## single gas-phase pair of neutral Cl and Ru atoms, lowest state found, referenced to the free atoms
scalar-relativistic LDA results
remark: not checked against measurements
two-body interaction energy at 2 Å separation: -4.421 eV

## elemental silicon-I, defect pair of carbon at an interstitial site and hydrogen at an interstitial site, charge +1, Cs symmetry, local vibrational mode: the 3rd highest of 7, a bend or wag of H across its bond to C
r2SCAN meta-GGA results
harmonic frequency: 986 cm^-1
harmonic mode frequency ω (64-site supercell, Brillouin zone sampled at one point): 976 cm^-1
vibrational frequency in the harmonic approximation with the defect's C labelled as ¹³C rather than ¹²C: 982 cm^-1

## Al(C2H5)Cl* → AlCl* + C2H5* on Al/Ni-terminated NiAl(110)
rev-vdW-DF2 results
remark: this method missed its lab check
energy barrier for the surface reaction from the adsorbed initial state: 0.71 eV

## 4H-carborundum, defect pair of phosphorus incorporated on the silicon sublattice and nitrogen at an interstitial site, 4H polytype, charge +1, spin 1/2, on the quasi-cubic site of Si, about C1 symmetry, nucleus: Si with 4 C at 1.82 to 1.89 Å, 1.82 Å from the atom with the most spin
DD-PBE0 on HSE06 geometries results
site spin magnetisation (Voronoi-cell integration): 0.005 electrons

## germanium-I, cobalt on a lattice site, total spin moment of 0 μB in the +1 charge state and 1 μB in the 0 charge state
r2SCAN meta-GGA results
remark: may be a broken-symmetry spin state; one charge would lose its carrier to a band; this level is far from its measurements; this method missed its lab check
(+/0) thermodynamic transition level above the valence band edge: -0.27 eV
donor ionization energy (+/0): 0.71 eV
experiment: Ge (Fd-3m): defect level above the valence band = 0.081 eV (for Co, donor), defect level below the conduction band = 0.57 eV (for Co, donor)

## Al3Pt2 in P-3m1, Cl substituting for Pt in an off-center position
r2SCAN + defect scattering theory results
remark: not checked against measurements
direction-averaged residual resistivity per atomic percent in the dilute limit: 35.0 μΩ cm per at.%
specific residual resistivity along the a axis (dilute limit): 27.5 μΩ cm per at.%
Δρ0,c per at.% in the dilute limit: 49.9 μΩ cm per at.%

## amorphous In-Ga-Zn-O (In:Ga:Zn = 5:1:3), Ga atom (bonded to 4 O; 3.72 Å from the defect) at an O vacancy holding one H (charge -1; as H on metal; the missing O was bonded to 2 In, 1 Ga and 1 Zn; nearest metals Ga at 2.0 Å, In at 2.2 Å, In at 2.2 Å, Zn at 2.3 Å and In at 3.4 Å)
r2SCAN meta-GGA results
remark: such values missed their lab check; a learned potential made the glass; it may ionize in a larger cell; metals trap two of the electrons, and in HSE06 such forms are almost never as stable as charge +1
⁷¹Ga quadrupolar coupling constant C_Q: 12.9 MHz
asymmetry parameter of the nuclear quadrupole interaction: 0.20

## monoclinic (P21/c) HfO2 with Y on 6.25% of the cation sites, compensating vacancies on 1.56% of the O sites and uncompensated vacancies on 1.56% of the O sites, stress-free, one quasi-random Hf30Y2O62 cell
r2SCAN+rVV10 results
density (ρ): 9.805 g/cm3
effective frequency of the polar lattice vibrations: 343 cm^-1

## vapor-phase elimination of atomic Cl from ScHCl2 to give ScHCl
PBE0-D3(BJ)//ωB97X-D3(BJ) results
remark: not checked against measurements
D_0: 5.16 eV

## gas-phase dissociative electron attachment e⁻ + SiMe2(OEt) → SiMe(OEt) + CH3⁻
B2GP-PLYP-D3(BJ)//ωB97X-D3(BJ) results
remark: not checked against measurements
thermochemical threshold at 0 K: 2.23 eV

## dried non-crystalline SiO2 with strained, surface-exposed Si and free OH at an areal density of 1.4 nm⁻², surface Si atom (bonded to 4 O, and to N of the adsorbate; 1.4 Å below the adsorbate-free surface's top heavy atom) beside intact adsorbed trimethyl(pyrrolidino)silane, areal coverage of 0.69 per square nanometer
r2SCAN on r2SCAN+rVV10 geometries results
remark: one small patch, and a learned potential made the glass; the surface is metastable, as it has a lower form
ground-state partial charge on Si from Bader analysis: 3.20 e
Bader charge on Si in the core-hole state, including the charge of the hole: 3.21 e

## CH2* ⟶ CH* + H* at the Si-terminated (011) facet of PtSi (lattice constants b < a < c)
RPBE//rev-vdW-DF2 results
remark: not checked against measurements; the surface itself rearranges
energy change of the surface reaction, each species adsorbed on its own: 0.46 eV

## amorphous In-Zn oxide (In:Zn = 1:5), In atom (bonded to 5 O; 3.48 Å from the defect) at an O vacancy holding one H (charge +1; as H on metal; the missing O was bonded to 4 Zn; nearest metals Zn at 1.8 Å, Zn at 1.8 Å, Zn at 2.4 Å, Zn at 2.9 Å and Zn at 3.1 Å)
r2SCAN meta-GGA results
remark: such values missed their lab check, which had only other elements; a learned potential made the glass
¹¹⁵In C_Q: -228 MHz
asymmetry parameter of the nuclear quadrupole interaction: 0.37

## single gas-phase pair of neutral Ca and Zr atoms, lowest-energy state found, zero impact parameter, as a function of c.m. collision energy
scalar-relativistic r2SCAN results
remark: not checked against measurements
r_min(E = 300 eV): 0.814 Å
r_min(E = 1000 eV): 0.564 Å
r_min(E = 3000 eV): 0.3862 Å

## CrB-type NbB in Cmcm, r2SCAN structure, axes c < a < b
LAK + Boltzmann transport with a constant mean free path results
remark: the same calculation in r2SCAN missed its lab check
low-field Hall coefficient R0 for H ∥ a at T = 295 K: -5.40 ×10⁻¹⁰ m³/C
low-field Hall coefficient R0 for H ∥ b at T = 295 K: -4.04 ×10⁻¹⁰ m³/C
low-field ordinary Hall coefficient RH at 295 K for B ∥ c: -8.52 ×10⁻¹⁰ m³/C
orientationally averaged weak-field ordinary Hall coefficient at 295 K: -5.98 ×10⁻¹⁰ m³/C

## the gas-phase reaction ScCp2F → ScCp2 + F
ωB97M-V//PBE0-D3(BJ) results
remark: not checked against measurements
bond dissociation enthalpy, ΔH_298: 616.2 kJ/mol
Gibbs energy change on reaction at 298 K and 1 bar: 573 kJ/mol
Gibbs energy change on reaction at 500 K and 1 bar: 545 kJ/mol
Gibbs energy change on reaction at 700 K and 1 bar: 518 kJ/mol

## one cobalt atom on free-standing monolayer 1H-WS2 with a vacancy of one tungsten and three of its sulfur neighbours (cut from the upper face)
rev-vdW-DF2 on r2SCAN+rVV10 geometries results
remark: the same calculation in r2SCAN+rVV10 missed its lab check
binding energy at the most stable site, relative to the free atom (positive = bound): 5.56 eV
saddle-point energy for permeation relative to the free atom: -5.58 eV
energy of the most strongly bound site measured from the adatom state on the pristine sheet: -3.05 eV
energy at the top of the pass-through path measured from the adatom state on the pristine monolayer: -3.07 eV

## amorphous In-Ga-Zn oxide (In:Ga:Zn = 4:2:3), O atom (bonded to 1 In and 2 Ga; 3.71 Å from the defect) at interstitial H (charge -1; as a hydroxyl; nearest metals Zn at 2.3 Å, Ga at 2.5 Å, Zn at 2.6 Å, In at 2.8 Å and Zn at 2.9 Å)
r2SCAN meta-GGA results
remark: not checked against measurements; a learned potential made the glass; it may ionize in a larger cell; metals trap two of the electrons, and in HSE06 such forms are almost never as stable as charge +1; includes a lasting rearrangement of the glass; without the cell's charged background, about 0.2 eV higher per unit of positive charge; with the core hole its sign may differ
initial-state O 1s binding energy relative to the average for oxygen in the defect-free film: -0.09 eV
initial-state O 1s core-level binding energy shift relative to the same atom in the defect-free structure: 0.01 eV

## the first transition state in the aqueous cleavage of the Si-N bond of Si(NH2)3-N(SiH3)2 (a cluster model of silicon nitride) by HF, 3 further explicit waters, etchant at 1 mol/L, associative path; at this point: Si-F forms
ωB97M-V/SMD//B3LYP-D4 results
Wiberg index of the scissile Si–N bond to the leaving group: 0.75
IAO charge on the central Si atom: 1.74 e
IAO-derived partial atomic charge on the N being displaced: -1.32 e
WBI(Si–F, forming): 0.16

## beta-Si3N4 in P63/m, Os on Si's site, net spin 1 μB at charge -1 and 0 μB at charge -2, in a metastable form at charge -2
HISS results
remark: one charge is never the lowest (negative U); a lower electronic state was found; such values missed their lab check
photoluminescence linewidth at 0 K for recombination of a valence-band hole with the defect in charge state -2: 0.51 eV

## IrSnY in Pnma, r2SCAN-optimized geometry with lattice parameters b < a < c
r2SCAN + SOC + Boltzmann transport with a constant mean free path results
remark: not checked against measurements
relative resistivity change in a transverse magnetic field (orbital effect, averaged over three axes, B times mean free path of 100 T nm): 2.3 %
relative resistivity change in a transverse magnetic field (orbital effect, averaged over three axes, B times mean free path of 1000 T nm): 56 %
ordinary (orbital) longitudinal magnetoresistance averaged over three axes at a field–mean-free-path product of 100 T nm: 0.77 %
ordinary (orbital) longitudinal magnetoresistance averaged over three axes at a field–mean-free-path product of 1000 T nm: 14 %

## gas-phase reaction PH2(hmds) → PH + SiMe3(NHSiMe3), hmds: bis(trimethylsilyl)amido
transition-state theory on PBE0-D3(BJ) results
remark: not checked against measurements; the products need a change of spin
log10 of the high-pressure-limit rate constant in s⁻¹ at 200 °C: -11.0
log10 of the high-pressure-limit rate constant in s⁻¹ at 300 °C: -6.7
log10 of the high-pressure-limit rate constant in s⁻¹ at 400 °C: -3.7

## one Mo atom on free-standing monolayer 1T-PtSe2 with one Pt vacancy
rev-vdW-DF2 on r2SCAN+rVV10 geometries results
remark: not checked against measurements; a much deeper state that heals the lattice may be missing; leaving the opening costs more; a lower state that displaces an atom of the sheet isn't counted
activation energy for penetration of the sheet from its lowest-energy site: 3.03 eV

## CF2C(O)CHC(CF3)O(a) → CF2C(O)CHC(CF2)O(a) + F(a) on the Cu(111) facet
rev-vdW-DF2 results
remark: this method missed its lab check
energy barrier for the surface reaction from the adsorbed initial state: 0.85 eV